When an In atom (bonded to 6 O at 2.05 to 2.60 Å) in amorphous In-Ga oxide (In:Ga = 2:1) (defect-free, quenched sample 2) is calculated with LAK on r2SCAN geometries (remark: such values missed their lab check, which had only other elements; a learned potential made the glass), the ¹¹⁵In quadrupolar coupling constant C_Q is -351 MHz.
When an In atom (bonded to 5 O; 3.86 Å from the defect) at an O vacancy (charge +2; the missing O was bonded to 1 In, 1 Ga and 2 Zn; nearest metals Zn at 1.8 Å, Zn at 1.8 Å, Ga at 2.7 Å, In at 3.0 Å and Zn at 3.0 Å) in non-crystalline InGaZnO4 formed by cooling at 3 kelvin per picosecond is calculated with HSE06 on r2SCAN geometries (remark: such values missed their lab check, which had only other elements; a learned potential made the glass; includes a lasting rearrangement of the glass), the ¹¹⁵In quadrupolar coupling constant C_Q is 167 MHz.
When an In atom (bonded to 5 O; 3.93 Å from the defect) at an O vacancy (charge +2; the missing O was bonded to 3 In and 1 Zn; nearest metals Zn at 2.3 Å, In at 2.3 Å, In at 2.4 Å, In at 2.7 Å and Zn at 3.1 Å) in amorphous indium gallium zinc oxide with an atomic ratio of In:Ga:Zn = 10:1:1 is calculated with LAK on r2SCAN geometries (remark: such values missed their lab check, which had only other elements; a learned potential made the glass), the ¹¹⁵In quadrupolar coupling constant C_Q is -358 MHz.
We ran HSE06 on r2SCAN geometries on an In atom (bonded to 6 O; 3.92 Å from the defect) at interstitial H (charge -1; as H on metal; nearest metals Zn at 1.9 Å, In at 1.9 Å, In at 2.1 Å, In at 3.2 Å and In at 3.3 Å) in amorphous indium gallium zinc oxide with an atomic ratio of In:Ga:Zn = 2:2:1 (remark: such values missed their lab check, which had only other elements; a learned potential made the glass; usually not the lowest form at this charge) and found that its ¹¹⁵In quadrupolar coupling constant C_Q is -229 MHz.
When an In atom (bonded to 6 O at 2.11 to 2.52 Å) in amorphous In2O3 (defect-free, quenched sample 4) is calculated with LAK on r2SCAN geometries (remark: such values missed their lab check, which had only other elements; a learned potential made the glass), the ¹¹⁵In quadrupolar coupling constant C_Q is -184 MHz.
When an In atom (bonded to 6 O; 3.37 Å from the defect) at an O vacancy holding two H (charge 0; as two H on metals; the missing O was bonded to 2 In and 2 Zn; nearest metals Zn at 2.0 Å, In at 2.1 Å, In at 2.2 Å, Zn at 2.5 Å and Zn at 3.4 Å) in amorphous indium gallium zinc oxide with an atomic ratio of In:Ga:Zn = 2:1:1 is calculated with DFT-r2SCAN (remark: such values missed their lab check, which had only other elements; a learned potential made the glass), the ¹¹⁵In quadrupolar coupling constant C_Q is 194 MHz and the ηQ is 0.81.
When an In atom (bonded to 5 O and 1 H; to 6 O without the defect; 1.88 Å from the defect) at an O vacancy holding one H (charge -1; as H on metal; the missing O was bonded to 3 In and 1 Zn; nearest metals Zn at 1.9 Å, In at 2.2 Å, In at 2.6 Å, In at 3.1 Å and Zn at 3.7 Å) in amorphous indium gallium zinc oxide with an atomic ratio of In:Ga:Zn = 1:1:2 is calculated with DFT-r2SCAN (remark: such values missed their lab check, which had only other elements; a learned potential made the glass; metals trap two of the electrons, and in HSE06 such forms are almost never as stable as charge +1; includes a lasting rearrangement of the glass), the ¹¹⁵In quadrupolar coupling constant C_Q is 200 MHz and the ηQ is 0.78.
When an In atom (bonded to 5 O; 3.75 Å from the defect) at an O vacancy holding one H (charge -1; as H on metal; the missing O was bonded to 3 In and 1 Ga; nearest metals In at 2.0 Å, Ga at 2.1 Å, In at 2.5 Å, In at 3.3 Å and In at 3.6 Å) in amorphous In-Ga oxide (In:Ga = 3:1) is calculated with LAK on r2SCAN geometries (remark: such values missed their lab check, which had only other elements; a learned potential made the glass; it may ionize in a larger cell; metals trap two of the electrons, and in HSE06 such forms are almost never as stable as charge +1; includes a lasting rearrangement of the glass), the ¹¹⁵In quadrupolar coupling constant C_Q is 76 MHz.
We ran r2SCAN with semicore states on an In atom (bonded to 5 O at 2.03 to 2.25 Å) in amorphous In-Ga-Zn oxide (In:Ga:Zn = 2:1:2) (defect-free, quenched sample 1) (remark: such values missed their lab check, which had only other elements; a learned potential made the glass) and found that its ¹¹⁵In quadrupolar coupling constant C_Q is -254 MHz.
When an In atom (bonded to 5 O; to 6 O without the defect; 3.99 Å from the defect) at an O vacancy (charge +2; the missing O was bonded to 1 In, 2 Ga and 1 Zn; nearest metals In at 2.2 Å, Ga at 2.2 Å, Ga at 2.4 Å, Zn at 3.1 Å and Ga at 3.2 Å) in amorphous indium gallium zinc oxide with an atomic ratio of In:Ga:Zn = 4:2:3 is calculated with LAK on r2SCAN geometries (remark: such values missed their lab check, which had only other elements; a learned potential made the glass; the structure isn't a minimum in HSE06), the ¹¹⁵In quadrupolar coupling constant C_Q is -261 MHz.
When an In atom (bonded to 6 O; 3.76 Å from the defect) at interstitial H (charge -1; as H on metal; nearest metals Zn at 1.7 Å, In at 2.0 Å, In at 3.0 Å, Zn at 3.1 Å and In at 3.5 Å) in amorphous indium gallium zinc oxide with an atomic ratio of In:Ga:Zn = 5:1:3 is calculated with LAK on r2SCAN geometries (remark: such values missed their lab check, which had only other elements; a learned potential made the glass; usually not the lowest form at this charge), the ¹¹⁵In quadrupolar coupling constant C_Q is 217 MHz.
When an In atom (bonded to 5 O; 3.89 Å from the defect) at an O vacancy holding one H (charge +1; as H on metal; the missing O was bonded to 2 In and 1 Ga; nearest metals In at 1.8 Å, In at 2.0 Å, Ga at 2.8 Å, In at 3.6 Å and Ga at 3.7 Å) in amorphous In-Ga-O with In:Ga = 1:1 is calculated with HSE06 on r2SCAN geometries (remark: such values missed their lab check, which had only other elements; a learned potential made the glass; includes a lasting rearrangement of the glass; the sign means little, as η is near 1), the ¹¹⁵In quadrupolar coupling constant C_Q is 224 MHz.